When a neutral Se vacancy in Pb3S2Se (P4/mmm) (24-atom cell) is calculated with DFT-PBEsol, the calculated gap between filled and empty levels is 0.000 eV.
We ran optPBE-vdW on Ti substituting for Nb in NbW5Mo2 (I4/mmm) (1 in 4) (remark: doubtful: it includes the strain energy of another functional's geometry) and found that its substitution energy is -0.33 eV.
When Pd incorporated on the Mo sublattice in powellite (MoCaO4) (1 in 4) is calculated with DFT-PBEsol (remark: doubtful: it relaxed to a cell whose proportions differ from the given one's by over 8%), the substitution energy is 10.76 eV.
When Pt3GeBi5 (P31m) is calculated with DFT-HSE06, the calculated band gap is 0.00 eV.
We ran DFT-r2SCAN on Cd substituting for Pt (site 2 of 2) in D024 TiPt3 (P63/mmc) (8.33% Cd) and found that its density of states within about 0.4 eV of the Fermi level is 0.609 states/eV per atom.
We ran DFT-PBEsol on a (010)-oriented film of RhMo2Ta3 (about 13 Å thick ({110} on the underlying cubic axes), with W for the outermost Mo) and found that its density of states within about 0.2 eV of the Fermi level is 0.830 states/eV per atom.
We ran DFT-r2SCAN on neutral C at an interstitial site in Cu7Rh (Fm-3m) (32-atom cell) and found that its largest shift of a host atom is 0.117 Å.
We ran DFT-PBEsol on Al4GaAg3Ba2 (P-4m2) and found that its density of states within about 0.4 eV of the Fermi level is 0.572 states/eV per atom.
We ran DFT-PBEsol on a (110)-oriented film of NiK2O2 (about 11 Å thick) and found that its ionization energy is 3.94 eV.
When GaAl3InSb5 (Cm) is calculated with GW (G₀W₀@r²SCAN), the median energy of the optical transitions is 4.228 eV.
When Ga2Ni4La3 (C2/m) is calculated with DFT-r2SCAN, the density of states within about 0.4 eV of the Fermi level is 0.731 states/eV per atom.
We ran DFT-PBEsol on Sn incorporated on the Al sublattice in AlAgPdHf (F-43m) (1 in 8) and found that its density of states within about 0.4 eV of the Fermi level is 0.369 states/eV per atom.
We ran DFT-HSE06 on neutral antisite Mo on the Ti sublattice in MoTiCN (P63mc) (32-atom cell) and found that its density of states within about 0.4 eV of the Fermi level is 0.299 states/eV per atom, its spin polarisation near the Fermi level is -10.70 %, its net spin moment of the cell is 6.765 μB and its largest spin moment on one atom is 0.545 μB.
We ran r²SCAN+D3(BJ) on an atomically thin sheet of TiHf3S3Se5 (Pm) (2 layers) and found that its mean distance to the nearest neighbour is 2.551 Å, its height between the outermost atoms is 9.373 Å and its mean spacing of the layers is 6.085 Å.
We ran DFT-r2SCAN on P incorporated on the N sublattice (site 1 of 4) in Sc5Y3N8 (C2/m) (1 in 16) and found that its substitution energy is 2.93 eV.
We ran HSE06+D3 on Sn3S5Se (Cm) and found that its volume is 24.0 Å³/atom.